We ran r2SCAN on L21 Rh2MnGe and found that its interband ε2 (3 eV) is 11 and its interband ε2 (5 eV) is 9.6. When hexagonal Ge2Sb2Te5 (P-3m1) is calculated with r2SCAN+rVV10, the interband ε2 (0.5 eV) is 23, the interband ε2 (0.75 eV) is 26, the interband ε2 (1 eV) is 36, the interband ε2 (1.25 eV) is 53, the interband ε2 (1.5 eV) is 54 and the interband ε2 (2 eV) is 50.